First-principles data

Q: What does r2SCAN+rVV10 give for the reaction O-[C3H9Si]* + CoCp2 → O-Co(C5H5)* + [C3H9Si]C5H5 (CoCp2 = bis(cyclopentadienyl)cobalt) at a full inhibitor layer of (dimethylamino)trimethylsilane (bound by SiMe3(NMe2) + H* → SiC3H9* + C2H7N; 2.8 per nm²), less one molecule per cell, on amorphous SiO2 with 4.1 OH per 100 Å² of surface (1.45 nm² supercell) (remark: not checked against measurements; a structure isn't fully relaxed; from a constrained structure, not a true saddle; one patch of a glass that a learned potential made; the slab has a lower form)?
A: The ΔETS (vs. separated reactants) is 2.52 eV and the ΔE‡ (from the adsorbed state) is 3.24 eV.

Task: estimate the ωB97M-V//r2SCAN+rVV10 result for the reaction [C2H3O2]* + Mo(MeCp)(CO)2(NO) → [C2H3O2]Mo(MeCp)(CO)(NO)* + CO (Mo(MeCp)(CO)2(NO) = dicarbonyl(methylcyclopentadienyl)(nitrosyl)molybdenum) at a full inhibitor layer of acetic acid (bound by AcOH + OH* → C2H3O2* + H2O; 5.4 per nm²) on amorphous Al2O3 with 7.2 OH per 100 Å² of surface (1.11 nm² supercell) (remark: not checked against measurements; from a constrained structure, not a true saddle; one patch of a glass that a learned potential made; the reference layer relaxed to a lower form; the slab has a lower form).
Answer: ΔETS (vs. separated reactants) 0.78 eV and ΔE‡ (from the adsorbed state) 1.54 eV

Q: What does HSE06-D3(BJ)//r2SCAN+rVV10 give for the reaction [C2H3O2]* + Ru(acac)3 → acac* + [C2H3O2]Ru(acac)2 (Ru(acac)3 = tris(acetylacetonato)ruthenium) at a full inhibitor layer of acetic acid (bound by AcOH + NH2* → C2H3O2* + NH3; 4.3 per nm²) on amorphous Si3N4 surface with 4.3 NH2 nm⁻² and 4.3 NH nm⁻² (1.16 nm² supercell) (remark: not checked against measurements; from a constrained structure, not a true saddle; its edge-sharing tetrahedra may be unusually reactive; one patch of a glass that a learned potential made; the slab has a lower form)?
A: The ΔETS (vs. separated reactants) is 3.50 eV.

Q: What does rev-vdW-DF2//r2SCAN+rVV10 give for the reaction Ru(EtCp)2 → C14H17Ru* + H* (by C-H scission; Ru(EtCp)2 = bis(ethylcyclopentadienyl)ruthenium) at a full inhibitor layer of 3-hexyne (bound by hexyne → C6H9* + ½ H2; 3.4 per nm²) on bare W(110) (1.48 nm² cell) (remark: not checked against measurements; an unconfirmed saddle)?
A: The ΔETS (vs. separated reactants) is 1.42 eV, the ΔE‡ (from the adsorbed state) is 2.09 eV and the change in transition-state energy due to the inhibitor (inhibited − uninhibited, most favorable site on each) is 4.88 eV.